formula, space group, system, theory, Sr off-centering distance d_off [angstrom]
bixbyite In₂O₃, Ia-3, "substitutional Sr on the In site (Sr_In), S6-symmetric In site, charge -1", r2SCAN, 0.00